When cubic ordered CdTe0.25Se0.75 (space group P-43m) is calculated with SCAN (remark: doubtful: it includes the strain energy of another functional's geometry), the energy of mixing ΔE_mix (reference states: CdTe and CdSe, both in space group F-43m) is 11.24 meV per atom.